With r2SCAN, we obtain for an In atom (bonded to 5 O; 2.74 Å from the defect) at interstitial H (charge -1; as a hydroxyl; nearest metals Ga at 2.3 Å, In at 2.7 Å, In at 2.7 Å, Zn at 3.1 Å and In at 3.2 Å) in amorphous In-Ga-Zn-O (In:Ga:Zn = 3:1:2) (remark: not checked against measurements; a learned potential made the glass; metals trap two of the electrons, and in HSE06 such forms are almost never as stable as charge +1; includes a lasting rearrangement of the glass; without the cell's charged background, about 0.2 eV higher per unit of positive charge; with the core hole its sign may differ) an initial-state In 1s binding-energy shift (relative to its element's mean in the defect-free film) of -0.16 eV and an initial-state In 1s binding-energy shift (relative to the same atom without the defect) of -0.15 eV. Calculations on an In atom (bonded to 6 O; 3.36 Å from the defect) at interstitial H (charge -1; as H on metal; nearest metals In at 1.9 Å, In at 2.0 Å, In at 3.2 Å, In at 3.4 Å and In at 3.5 Å) in amorphous In-Ga oxide (In:Ga = 3:1) with r2SCAN (remark: not checked against measurements; a learned potential made the glass; usually not the lowest form at this charge; without the cell's charged background, about 0.2 eV higher per unit of positive charge; with the core hole its sign may differ) yield an initial-state In 1s binding-energy shift (relative to its element's mean in the defect-free film) of -0.20 eV and an initial-state In 1s binding-energy shift (relative to the same atom without the defect) of -0.26 eV.